According to r²SCAN+rVV10, ordered ZnSnSb<sub>1.5</sub>As<sub>0.5</sub> in C2, #5 (remark: may be too low, without LO-TO splitting) has a high-frequency edge of the phonon DOS of 230 cm-1.